At the HSE level, the point defect Cr(In) in cubic In2O3 (charge +2, spin 1/2, on the In site with 6 O at a mean 2.19 Å, about C2 symmetry, nucleus: In with 6 O at 2.09 to 2.37 Å, 3.86 Å from the atom with the most spin, mean of 2 alike) shows an e²Qq/h of ¹¹⁵In of -192 MHz, an EFG asymmetry (Vxx − Vyy)/Vzz of 0.78, a net spin within the atom's Voronoi cell of 0.001 electrons, an atomic s spin population ρs (PAW sphere) of 0.001 electrons and a net p-electron spin within the atom's projector augmented-wave sphere of 0.001 electrons.